| crystal | symmetry | theory | remark | onset of direct absorption at 1 per μm [eV] | calculated onset above band gap [eV] | onset of direct absorption at 10 per μm [eV] | direct absorption at 589 nm [per μm] | efficiency of an ideal solar cell 0.5 μm thick by direct absorption [%] |
|---|---|---|---|---|---|---|---|---|
| monoclinic NiCO4 | P2_1 | r2SCAN+U shifted to the HSE06 gap | - | 3.54 | 0.06 | 5.17 | 0.00 | 1.1 |
| triclinic C15H13ClN4O2 | P-1 | r2SCAN+rVV10 shifted to the HSE06 gap | - | 3.40 | 0.02 | 3.57 | 0.00 | 1.6 |
| monoclinic C10H12IN5O3 | P2_1 | r2SCAN+rVV10 shifted to the HSE06 gap | - | 4.33 | 0.01 | 4.34 | 0.00 | 0.0 |
| monoclinic RaMn(SO4)2 | C2/m | r2SCAN+U shifted to the HSE06 gap | - | 6.59 | 0.90 | 7.94 | 0.00 | 0.0 |
| K2NaMoO3F3 | P42nm | r2SCAN shifted to the HSE06 gap | - | 4.65 | 0.00 | 4.65 | 0.00 | 0.0 |
| CaO | P63/mmc | r2SCAN shifted to the HSE06 gap | - | 4.82 | 0.24 | 5.90 | 0.00 | 0.0 |
| trigonal K2LiCoH6 | P-3m1 | r2SCAN shifted to the HSE06 gap | - | 4.75 | 0.23 | 6.50 | 0.00 | 0.0 |
| orthorhombic Mn2SiO5 | Pnnm | r2SCAN+U shifted to the HSE06 gap | - | 2.94 | 0.07 | 3.09 | 0.00 | 5.2 |
| In(SeO3)F | P-1 | r2SCAN shifted to the HSE06 gap | - | 4.89 | 0.32 | 5.84 | 0.00 | 0.0 |
| RbNa2Np2O7 | I4/mmm | r2SCAN shifted to the HSE06 gap | - | 3.18 | 0.17 | 3.54 | 0.00 | 2.3 |
| NaLiFeCl5 | C2/c | r2SCAN+U+rVV10 shifted to the HSE06 gap | - | 2.94 | 0.09 | 3.06 | 0.00 | 5.3 |
| trigonal sodium tetrafluoroscandate | P3_1 | r2SCAN shifted to the HSE06 gap | - | 8.91 | 0.07 | 9.19 | 0.00 | 0.0 |
| beta-NaFeO2-type lithium indium disulfide | - | r2SCAN shifted to the HSE06 gap | - | 3.34 | 0.02 | 4.00 | 0.00 | 2.0 |
| K2B12F12·4H2O | P-1 | r2SCAN shifted to the HSE06 gap | - | 7.86 | 3.80 | 8.24 | 0.00 | 0.0 |
| monoclinic K2TlNpBr6 | P2_1/c | r2SCAN+rVV10 shifted to the HSE06 gap | - | 4.49 | 0.87 | 4.76 | 0.00 | 0.2 |
| Ca2(BO3)(OH)·H2O | P1 | r2SCAN shifted to the HSE06 gap | - | 6.76 | 0.80 | 7.66 | 0.00 | 0.0 |
| monoclinic Ac2Ta2O7Cl2 | C2/m | r2SCAN shifted to the HSE06 gap | - | 4.74 | 0.31 | 5.51 | 0.00 | 0.0 |
| Sr5PbO6 | C2/m | r2SCAN shifted to the HSE06 gap + spin-orbit coupling | - | 3.75 | 0.00 | 3.81 | 0.00 | 0.4 |
| triclinic C12H14CoN4O6 | P-1 | r2SCAN+rVV10 shifted to the HSE06 gap | - | 3.19 | 0.03 | 3.69 | 0.00 | 2.7 |
| monoclinic K2Pd(CO3)2 | C2/m | r2SCAN shifted to the HSE06 gap | - | 3.62 | 0.88 | 5.13 | 0.00 | 1.5 |
| monoclinic Rb2CaCdBr6 | P2_1/c | r2SCAN+rVV10 shifted to the HSE06 gap | - | 4.70 | 0.13 | 5.04 | 0.00 | 0.0 |
| TbSeI | Pmmn | r2SCAN+rVV10 shifted to the HSE06 gap | 4f levels left out | 3.47 | 0.46 | 3.62 | 0.00 | 1.5 |
| orthorhombic NaGaCl2F2 | Cmcm | r2SCAN shifted to the HSE06 gap | - | 6.11 | 0.45 | 6.97 | 0.00 | 0.0 |
| Sr10Mg5WMo4O30 | P-1 | r2SCAN shifted to the HSE06 gap | - | 3.84 | 0.25 | 4.20 | 0.00 | 0.3 |